DFT results

Compound	Symmetry	System	Functional	Remark	Result
Ni2AlO4	I41/amd	neutral Al vacancy, 28-atom cell	r2SCAN	-	electronic DOS in a window of about ±0.4 eV centered on the Fermi energy 0.289 states/eV per atom; spin polarisation near the Fermi level 99.91 %; total spin moment m<sub>s</sub> of the cell 9 μB; maximum spin magnetic moment on a single atom 1.042 μB
U<sub>2</sub>SiGeO<sub>7</sub>N	No. 5	dopant pair: middle	PBEsol	-	minimum distance between the two nitrogen atoms 3.267 Å
Ni<sub>2</sub>AgCuIn<sub>2</sub>(11-20) surface	No. 156	8.7 Å thick	TM	doubtful: it includes the strain energy of another functional's geometry	surface energy per unit area 1.39 J/m^2
YScAl<sub>2</sub>N<sub>4</sub>(11-20) surface	No. 160	6.2 Å thick	r²SCAN+SOC	-	surface energy per unit area 2.02 J/m^2